the gas-phase protolysis SiHCl3 + HCOOH → SiCl3OCHO + H2 was studied in CCSD(T)//ωB97X-D3(BJ), where its H(products) − H(reactants) at 298 K equals -75.1 kJ mol⁻¹.